Computed values

Calculations on Hg_Si in 4H-carborundum (4H polytype, charge 0, spin 1, on the hexagonal site of Si, about Cs symmetry) with HSE yield a net spin on all the C atoms of 1.69 electrons, a net spin on all the Hg atoms of 0.21 electrons and a net spin on all the Si atoms of 0.10 electrons. With PBEsol on HSE06 geometries, we obtain for the C_O–C_O complex in polar orthorhombic hafnium dioxide (Pca21, No. 29) (charge +1, spin 1/2, on the O site with 4 Hf at a mean 2.18 Å and the O site with 4 Hf at a mean 2.18 Å, about C1 symmetry) (remark: the electron may be partly the host's own) a net spin on all the C atoms of 0.50 electrons, a net spin on all the Hf atoms of 0.28 electrons and a net spin on all the O atoms of 0.22 electrons. With DD-PBE0 on HSE06 geometries, we obtain for the O_C–Mg_C complex in diamond (carbon) (charge -1, spin 1/2, about Cs symmetry) a net spin on all the C atoms of 0.90 electrons, a net spin on all the Mg atoms of 0.01 electrons and a net spin on all the O atoms of 0.09 electrons.